Crystal	Space group	System	Method	E_surf [J/m2]
trigonal In2AlNSb2 (11-20) surface	P3m1, trigonal	8.3-Å-thick slab	DFT (PBEsol)	0.2